Formula & Space group & Case & Theory & Remark & Result \\
\hline
aluminum niobate (AlNbO₄) & I4₁md & - & HSE06 hybrid DFT & - & computed smallest direct gap 3.664 eV \\
Sr2FeCuO6 & R-3 & on the lattice of Sr2FeAuO6 & HSE06 hybrid DFT & - & largest spin moment on one atom 2.936 μB \\
CsNa₂Bi & Pmmn & [010] axis strained uniaxially by -0.5% & HSE06 hybrid DFT & - & computed band gap 0.38 eV \\
Pt₃Se₄Te₂ & P3m1 & [112̄0] axis strained uniaxially by -0.8% & r2SCAN+rVV10 & - & density of states within about 0.2 eV of the Fermi level 0.282 states/eV per atom \\
PtZn2 & P-3m1 & on the lattice of PtAu2 & HSE06 hybrid DFT & - & density of states within about 0.2 eV of the Fermi level 0.385 states/eV per atom; mean Fermi velocity 8.360 10⁵ m/s \\
CsZnTlF4 & I4mm & - & GW (G0W0 from PBEsol) & - & computed smallest direct gap 6.842 eV \\
Hg3Zn3S5Se & P3m1 & - & r2SCAN meta-GGA & - & hole mass (harmonic mean over directions) 0.253 m_e \\
SiGe & P6₃mc & - & MACE-MPA-0 (machine-learned potential) & - & lowest optical phonon at the zone centre (negative if imaginary) 38.90 cm⁻¹ \\
BaPb3SbSe2Br & Immm & - & HSE06 hybrid DFT & doubtful: the cell and its end members may not have kept one structure & energy of mixing from Ba4SbSe2Br and Pb4SbSe2Br in the I4/mmm structure 10.10 meV/atom \\
Cs2CaCl2I2 & I4/mmm & -1.5% uniaxial strain along [100] & r2SCAN meta-GGA & without LO-TO splitting & top optical phonon 265 cm⁻¹ \\
oxygen (O) & Cmcm & under 1.5 GPa & rVV10 & - & lowest optical phonon at the zone centre (negative if imaginary) 125.0 cm⁻¹ \\
manganese disilicide (MnSi₂) & P6₄22 & - & PET-OMat-S (machine-learned potential) & - & elastic constant C44 3.80 GPa; Poisson's ratio (Hill average) 0.417; longitudinal speed of sound in a polycrystal 6.694 km/s; transverse speed of sound in a polycrystal 2.526 km/s; elastic Debye temperature 376.0 K \\
CaTlSbBr₂Cl₄ & C2 & [001] axis strained uniaxially by -1.5% & r2SCAN meta-GGA & - & volume 33.9 Å³ per atom \\
Sc₂HfZn & P4/mmm & - & BLYP & doubtful: it includes the strain energy of another functional's geometry & energy of formation -0.19 eV per atom \\
FrRb₃TeSe & I2₁2₁2₁ & - & MS0 & - & volume 50.6 Å³ per atom \\
Hg4C4PN7 & P1 & - & r2SCAN+rVV10 & - & energy of formation 0.39 eV per atom \\